Computed values

monoclinic Pt3Si (10-1)/bcc Mo (110) was studied in r2SCAN+rVV10, where its work of separation equals 4.02 J/m², its shortest distance across equals 2.38 Å and its contact potential equals 0.46 eV.
Within r2SCAN+rVV10, bilayer BiI3 (remark: this method failed a lab check: normal stiffness) is found to have a normal stiffness of 31.0 GPa/nm.
Within r2SCAN+rVV10 with HSE06 band edges, Pnma PtSi(011) on P-3m1 La2O3(01-11) (remark: this method failed a lab check: a barrier's change between two metals on one substrate) is found to have an electron barrier of 2.00 eV and a hole barrier of 3.27 eV.
Within dielectric-dependent PBE0, amorphous Sr0.6Nd0.4O1.2 on 4H-SiC (remark: a learned potential made the glass; 4f levels left out) is found to have a calculated insulator gap of 4.479 eV.
amorphous Hf2Ta2O9 on Si was studied in r2SCAN with hybrid band edges (remark: a learned potential made the glass; this method failed its lab check), where its electron barrier equals 1.043 eV and its hole barrier equals 3.718 eV.
fluorine at an interfacial interstitial position in the NiSi0.5Ge0.5(010)/Si0.5Ge0.5(001) contact (1.62×10¹⁴/cm²) was studied in r²SCAN (remark: another sort of site lies lower; a nearly equal site gives another shift; a lone dopant may differ; an idealized interface; this method failed its lab check), where its segregation energy (from the interior of Si0.5Ge0.5) equals -1.15 eV, its segregation energy (from the interior of NiSi0.5Ge0.5) equals -2.14 eV and its partition energy (inside NiSi0.5Ge0.5 less inside Si0.5Ge0.5) equals 0.99 eV.
crystalline Cu/a-HfSiO4, with 7 O/nm² at the interface was studied in r²SCAN (remark: a learned potential made the glass; this method failed its lab check), where its effective work function equals 6.098 eV.
I4/mmm Ba2PbO4(001) on I-42d CuAlTe2(001) was studied in r2SCAN+rVV10, where its work of separation equals 0.41 J/m², its shortest distance across equals 2.46 Å and its interface dipole equals -1.98 eV.